DFT results

Si2N2O (space group Cmc21), P on Si's site, charge -2, spin 1/2, about C1 symmetry, nucleus: N with 2 Si at 1.63 Å, 2.68 Å from the atom with the most spin
functional: DFT-HSE06
remark: this charge is never the stable one
isotropic part of the nitrogen-14 hyperfine tensor: 26.2 MHz
¹⁴N dipolar HFCC A_dip (A∥ = A_iso + 2A_dip): 3.85 MHz
¹⁴N NQCC: 1.05 MHz
quadrupole asymmetry parameter: 0.45
net spin within the atom's Voronoi cell: 0.084 electrons
Ns↑ − Ns↓ in the atom's PAW sphere: 0.009 electrons

SiO2 (amorphous, ordinary density, from bond switching), reaction Si-O + H2O → Si-OH + H-O of one molecule with one Si-O bond, attack at the Si of one SiO4 unit, 1.6 Å bond taken as typical, leaving O shared by 2 Si with a bridging angle of 156°
functional: r2SCAN+rVV10
remark: not checked against measurements; the glass is a bond-switching model
energy of the unreacted molecule adjacent to the bond vs. the isolated molecule and guest-free glass: -0.55 eV

SiC (space group P63mc), substitutional Zr on the Si site at the (4,2) single Shockley stacking fault on the (0001) plane, 6H, Zhdanov sequence towards the Si face, q = 0
functional: PBEsol on r2SCAN geometries
remark: not checked against measurements
E_seg at the site nearest the fault plane, negative for binding: 0.161 eV
segregation energy at the lowest-energy site near the fault (negative = bound): -0.012 eV

pair of neutral Ge and Ru atoms in vacuum, spin treatment: unrestricted, state: lowest found
functional: scalar-relativistic PBE0
remark: unlike r2SCAN's
net number of unpaired spins at a separation of 0.3 Å: 2
net number of unpaired spins at a separation of 0.5 Å: 0.00
net number of unpaired spins at a separation of 1.5 Å: 0.00

pair of neutral Cl and Hf atoms in vacuum, lowest-energy state found, zero impact parameter, as a function of c.m. collision energy
functional: scalar-relativistic CCSD(T)
remark: not checked against measurements; lacks spin-orbit coupling, which matters here
closest-approach distance at 1 eV: 1.729 Å
closest-approach distance at 3 eV: 1.673 Å
closest-approach distance at 10 eV: 1.537 Å
closest-approach distance at 30 eV: 1.334 Å
closest-approach distance at 100 eV: 1.060 Å

beta-Si3N4 (0001) surface, 6.0 NH2/nm² + 6.0 NH/nm², reaction N-H* + SiPh(OMe)3 → N-SiPh(OMe)2* + MeOH (first ligand exchange), in-plane supercell area 1.50 nm²
functional: HSE06-D3(BJ)//r2SCAN+rVV10
remark: not checked against measurements
adsorption energy prior to reaction, negative for binding: -0.83 eV
net reaction energy including product desorption, from separated reactants to separated products: -0.35 eV
reaction energy from separated reactants to separated products, best site found: -0.41 eV
reaction energy from separated reactants to adsorbed products, before desorption: -0.81 eV
desorption energy of the gaseous product: 0.45 eV

V_O in a-Ga-Zn-O (Ga:Zn = 5:1), site mean
functional: DD-PBE0
remark: a learned potential made the glass; may be too deep; leaves out levels buried in the valence band, so may be too shallow
filled KS defect level referenced to the conduction-band minimum, charge 0: -3.58 eV

Hf0.5Zr0.5O2 on SiO2/Si(001), Si atom (bonded to 3 O at 1.62 to 1.67 Å and 1 Si at 2.51 Å; 1.4 Å from the defect's centre; 2.4 Å into the amorphous SiO2 from the Si/SiO2 interface at the channel's upper face) at an O vacancy (charge 0; 2.2 Å into the amorphous SiO2 from the Si/SiO2 interface at the channel's upper face) in a stack
functional: PBEsol ΔSCF on HSE06 geometries
remark: atoms' shifts narrowly missed their lab check; one small model of the interface; the frozen core made Si's shifts 12% too large in test molecules
ΔBE (Si 2p, same atom, with defect minus without): -0.64 eV
Si 2p chemical shift due to initial-state effects, relative to the same atom in the defect-free system: -0.09 eV
final-state term of ΔEB(Si 2p) relative to the same atom in the defect-free model: -0.55 eV

Ru(0001), with a full layer of H in fcc hollows, C atom (in C7H20NSi, which has no bond to the surface; bonded to 3 H and Si; C-Si 1.85 Å; one of 2 alike) of reacted SiMe3(NEt2) (turned into C7H20NSi (with H from the slab, with no bond to the surface)), coverage 0.99 per nm²
functional: RPBE ΔSCF on r2SCAN+rVV10 geometries
remark: its lab check passed, but had no case like this; other products may be lower; the hole is probably overscreened in this small cell; a charge-transfer final state, so the main line may lie higher
binding energy Eb of the carbon 1s level with respect to the Fermi energy after calibration to one experimental line: 285.47 eV

V_O + 2 H near the a-SiO2/a-InGaZnO4 interface, 3.3 Å from interface 1 on the amorphous InGaZnO4 side
functional: DFT-HSE06
remark: one site in one model; shallow levels aren't counted; the passivant doesn't stay bonded at the defect; includes a wider rearrangement of the stack
charge state stable throughout the band gap of amorphous InGaZnO4: 4 e

Mo(110) whose terrace holds 0.9 F atoms per nm², etch step *MoF2 + *F → MoF3(g) (the Mo is an adatom, and takes F from the terrace), 1.12 nm² slab cell
functional: r2SCAN+rVV10
remark: not checked against measurements; the open-shell product is less sure
max_(i<j) (Ej − Ei) along the reaction path, including desorption: 4.75 eV

fluorinated monoclinic HfO2(001), with 7.6 bridging F per nm², recoil ejection of F from the surface, 1.06 nm² slab at 0 K, outermost F with 2 bonds to substrate Hf, launched at 8.735 eV along the outward normal, single run
functional: r2SCAN molecular dynamics
remark: the fragment may still share charge with the slab where its flight was stopped
ΔPE at 5.84 fs: 1.08 eV
ΔPE at 12.28 fs: 2.78 eV
ΔPE at 18.36 fs: 3.95 eV
ΔPE at 26.66 fs: 4.99 eV
ΔPE at 36.08 fs: 5.69 eV
ΔPE at 44.72 fs: 6.02 eV

five-coordinate site of α-AlF3(01-12), reaction Al* + F* + Hhfac(g) → Al(hfac)* + HF(g) at a top Al atom (originally bonded to 5 F), 1.92 nm² slab cell
functional: RPBE//r2SCAN+rVV10
remark: not checked against measurements
reaction energy of ligand uptake: 0.42 eV

amorphous InGaZnO4 generated with a cooling rate of 270 K/ps, O atom (bonded to 2 In and 1 Ga at 1.92 to 2.13 Å), pristine, quenched model 7
functional: r2SCAN with semicore states
remark: such values missed their lab check; a learned potential made the glass
¹⁷O quadrupole coupling C_Q (eQV_zz/h): 5.67 MHz

Si(100)-2×1:H, with a single H on every dimer atom, full inhibitor layer of butanal (bound by butanal + H* → C4H9O*), 1.18 nm² surface unit cell, packing density 6.8 molecules/nm²
functional: r2SCAN+rVV10
remark: this layer may not form
HOMO level of the slab relative to vacuum: -4.11 eV
E_CBM − E_vac of the slab: -2.67 eV

Si0.5Ge0.5(100), with OH on each dimer's Si and H on its Ge, on alternate sides of the row, after replacing 3.3 OH per nm² by Cl, reaction OH(surface) + HCl(g) → Cl(surface) + H2O(g), 1.23 nm² slab cell
functional: rev-vdW-DF2//r2SCAN+rVV10
remark: r2SCAN+rVV10 missed its lab check on metals; one random arrangement of the alloy
average reaction energy from zero to this coverage: -0.24 eV
average reaction energy from 2.4 per nm² to this coverage: -0.23 eV